Q: What does r²SCAN give for a Ga atom (bonded to 4 O; 3.79 Å from the defect) at interstitial H (charge -1; as a hydroxyl; nearest metals Zn at 2.3 Å, Zn at 2.4 Å, Ga at 2.6 Å, Zn at 2.6 Å and In at 3.0 Å) in amorphous In-Ga-Zn oxide (In:Ga:Zn = 1:3:6) (remark: not checked against measurements; a learned potential made the glass; metals trap two of the electrons, and in HSE06 such forms are almost never as stable as charge +1; includes a lasting rearrangement of the glass; without the cell's charged background, about 0.2 eV higher per unit of positive charge; with the core hole its sign may differ)?
A: The Ga 1s BE shift (initial state only) vs. mean Ga BE of the defect-free film is -0.04 eV and the initial-state Ga 1s core-level binding energy shift relative to the same atom in the defect-free structure is -0.11 eV.

Q: What does r²SCAN give for a Ga atom (bonded to 5 O; to 6 O without the defect; 2.21 Å from the defect) at an O vacancy holding two H (charge +2; as one H on metal and a hydroxyl; the missing O was bonded to 3 In and 1 Ga; nearest metals In at 2.1 Å, Ga at 2.2 Å, In at 2.2 Å, In at 2.5 Å and In at 3.4 Å) in amorphous In-Ga-O with In:Ga = 3:1 (remark: not checked against measurements; a learned potential made the glass; without the cell's charged background, about 0.2 eV higher per unit of positive charge; with the core hole its sign may differ)?
A: The Ga 1s BE shift (initial state only) vs. mean Ga BE of the defect-free film is 0.02 eV and the initial-state Ga 1s core-level binding energy shift relative to the same atom in the defect-free structure is 0.54 eV.

Task: estimate the r²SCAN result for a Ga atom (bonded to 4 O; 3.45 Å from the defect) at an O vacancy holding one H (charge +1; as H on metal; the missing O was bonded to 2 In and 2 Ga; nearest metals Ga at 2.1 Å, In at 2.2 Å, Ga at 2.4 Å, In at 2.9 Å and In at 3.4 Å) in amorphous In-Ga-O with In:Ga = 1:1 (remark: not checked against measurements; a learned potential made the glass; the structure isn't a minimum in HSE06; without the cell's charged background, about 0.2 eV higher per unit of positive charge; with the core hole its sign may differ).
Answer: Ga 1s BE shift (initial state only) vs. mean Ga BE of the defect-free film -0.16 eV and initial-state Ga 1s core-level binding energy shift relative to the same atom in the defect-free structure 0.15 eV

Task: estimate the r²SCAN result for a Ga atom (with a share of the trapped electrons; neighbours O at 1.85, 1.87 and 1.97 Å; nearest metal Ga at 2.42 Å; 1.68 Å from the defect) at an O vacancy holding one H (charge -1; as H on metal; the missing O was bonded to 3 Ga; nearest metals Ga at 1.6 Å, Ga at 1.7 Å, Ga at 2.1 Å, Ga at 3.4 Å and Ga at 3.5 Å) in amorphous multicomponent oxide with In, Ga and Zn cations in a mole ratio of 1:4:1 (remark: not checked against measurements; a learned potential made the glass; metals trap two of the electrons, and in HSE06 such forms are almost never as stable as charge +1; without the cell's charged background, about 0.2 eV higher per unit of positive charge; with the core hole its sign may differ).
Answer: Ga 1s BE shift (initial state only) vs. mean Ga BE of the defect-free film -0.31 eV and initial-state Ga 1s core-level binding energy shift relative to the same atom in the defect-free structure -0.19 eV

Task: estimate the r²SCAN result for a Ga atom (bonded to 4 O; 3.85 Å from the defect) at an O vacancy with one H 4.3 Å away (charge -1; as H on metal; the missing O was bonded to 2 In and 2 Zn; the metals nearest to the vacant site are In at 1.7 Å, Zn at 1.9 Å, Zn at 2.0 Å, Zn at 2.6 Å and Zn at 3.3 Å) in amorphous multicomponent oxide with In, Ga and Zn cations in a mole ratio of 1:1:2 (remark: not checked against measurements; a learned potential made the glass; it may ionize in a larger cell; metals trap two of the electrons, and in HSE06 such forms are almost never as stable as charge +1; includes a lasting rearrangement of the glass; without the cell's charged background, about 0.2 eV higher per unit of positive charge; with the core hole its sign may differ).
Answer: Ga 1s BE shift (initial state only) vs. mean Ga BE of the defect-free film -0.25 eV and initial-state Ga 1s core-level binding energy shift relative to the same atom in the defect-free structure 0.20 eV

Task: estimate the r²SCAN result for a Ga atom (bonded to 4 O; 3.26 Å from the defect) at an O vacancy holding two H (charge +2; as one H on metal and a hydroxyl; the missing O was bonded to 2 Ga and 2 Zn; nearest metals Ga at 1.7 Å, Ga at 2.3 Å, Zn at 2.4 Å, Zn at 2.5 Å and Ga at 3.5 Å) in amorphous Ga-Zn-O with Ga:Zn = 2:1 (remark: not checked against measurements; a learned potential made the glass; without the cell's charged background, about 0.2 eV higher per unit of positive charge; with the core hole its sign may differ).
Answer: Ga 1s BE shift (initial state only) vs. mean Ga BE of the defect-free film -0.08 eV and initial-state Ga 1s core-level binding energy shift relative to the same atom in the defect-free structure 0.10 eV

Task: estimate the r²SCAN result for a Ga atom (bonded to 5 O; to 4 O without the defect; 3.64 Å from the defect) at an O vacancy holding one H (charge +1; as H on metal; the missing O was bonded to 2 In, 1 Ga and 1 Zn; nearest metals Ga at 2.1 Å, In at 2.2 Å, Zn at 2.3 Å, In at 2.9 Å and Ga at 3.5 Å) in amorphous In-Ga-Zn oxide (In:Ga:Zn = 2:3:1) (remark: not checked against measurements; a learned potential made the glass; without the cell's charged background, about 0.2 eV higher per unit of positive charge; with the core hole its sign may differ).
Answer: Ga 1s BE shift (initial state only) vs. mean Ga BE of the defect-free film 0.04 eV and initial-state Ga 1s core-level binding energy shift relative to the same atom in the defect-free structure 0.02 eV

Q: What does r²SCAN give for a Ga atom (bonded to 4 O; 3.91 Å from the defect) at interstitial H (charge -1; as H on metal; nearest metals Ga at 1.5 Å, Ga at 2.3 Å, Ga at 2.9 Å, Ga at 3.3 Å and In at 3.4 Å) in amorphous In-Ga oxide (In:Ga = 1:5) (remark: not checked against measurements; a learned potential made the glass; usually not the lowest form at this charge; without the cell's charged background, about 0.2 eV higher per unit of positive charge; with the core hole its sign may differ)?
A: The Ga 1s BE shift (initial state only) vs. mean Ga BE of the defect-free film is -0.15 eV and the initial-state Ga 1s core-level binding energy shift relative to the same atom in the defect-free structure is 0.00 eV.

Task: estimate the r²SCAN result for a Ga atom (bonded to 5 O; 3.71 Å from the defect) at interstitial H (charge -1; as H on metal; nearest metals In at 1.8 Å, In at 1.9 Å, In at 2.9 Å, In at 3.0 Å and Ga at 3.7 Å) in amorphous In-Ga oxide (In:Ga = 2:1) (remark: not checked against measurements; a learned potential made the glass; usually not the lowest form at this charge; without the cell's charged background, about 0.2 eV higher per unit of positive charge; with the core hole its sign may differ).
Answer: Ga 1s BE shift (initial state only) vs. mean Ga BE of the defect-free film -0.60 eV and initial-state Ga 1s core-level binding energy shift relative to the same atom in the defect-free structure -0.48 eV

Task: estimate the r²SCAN result for a Ga atom (bonded to 4 O; 2.57 Å from the defect) at interstitial H (charge -1; as a hydroxyl; nearest metals Ga at 2.4 Å, Ga at 2.5 Å, Ga at 2.6 Å, Ga at 2.6 Å and Ga at 2.9 Å) in amorphous Ga-Zn oxide (Ga:Zn = 5:1) (remark: not checked against measurements; a learned potential made the glass; metals trap two of the electrons; includes a lasting rearrangement of the glass; without the cell's charged background, about 0.2 eV higher per unit of positive charge; with the core hole its sign may differ).
Answer: Ga 1s BE shift (initial state only) vs. mean Ga BE of the defect-free film -0.03 eV and initial-state Ga 1s core-level binding energy shift relative to the same atom in the defect-free structure 0.31 eV

Q: What does r²SCAN give for a Ga atom (bonded to 4 O; 3.31 Å from the defect) at interstitial H (charge -1; as H on metal; nearest metals Zn at 1.6 Å, Zn at 1.8 Å, Zn at 3.1 Å, Zn at 3.2 Å and Ga at 3.3 Å) in amorphous Ga-Zn-O with Ga:Zn = 1:5 (remark: not checked against measurements; a learned potential made the glass; usually not the lowest form at this charge; without the cell's charged background, about 0.2 eV higher per unit of positive charge; with the core hole its sign may differ)?
A: The Ga 1s BE shift (initial state only) vs. mean Ga BE of the defect-free film is 0.16 eV and the initial-state Ga 1s core-level binding energy shift relative to the same atom in the defect-free structure is 0.14 eV.

Task: estimate the r²SCAN result for a Ga atom (bonded to 4 O; 3.71 Å from the defect) at an O vacancy (charge +2; the missing O was bonded to 2 Ga and 2 Zn; nearest metals Ga at 2.1 Å, Zn at 2.2 Å, Zn at 2.3 Å, Ga at 2.4 Å and In at 3.4 Å) in non-crystalline InGaZnO4 formed by cooling at 3 kelvin per picosecond (remark: not checked against measurements; a learned potential made the glass; without the cell's charged background, about 0.2 eV higher per unit of positive charge; with the core hole its sign may differ).
Answer: Ga 1s BE shift (initial state only) vs. mean Ga BE of the defect-free film 0.39 eV and initial-state Ga 1s core-level binding energy shift relative to the same atom in the defect-free structure 0.25 eV